Computed values

Formula	Case	Method	Remark	Charge state of lowest formation energy with EF at the silicon valence band edge [e]	Stable charge state with the Fermi level at the conduction band minimum of Si [e]
model 2 of the SiO2/Si(110) interface	Si dangling bond (backed by three Si, a centre of the Pb family) near the interface, 1.2 Å on the silicon side of interface no. 1	HISS	one site in one model; shallow levels aren't counted	1	-1